compound; case; method; remark; mean ICOHP of the intact back bonds to F before the modification (lifted surface Al bonded to 3 F of the added atoms) [eV]; mean ICOHP of the intact back bonds to F after the modification (lifted surface Al bonded to 3 F of the added atoms) [eV]
AlN(0001) with F at three quarters of a monolayer relative to top Al, after HF adsorption of 4.0 per nm²; simulation cell with a 1.00 nm² cross-section parallel to the surface; r²SCAN+rVV10; "a rebuilt layer, which a real surface needn't reach; from a provisional projection; the polar slab has an unscreened field"; -2.87; -4.62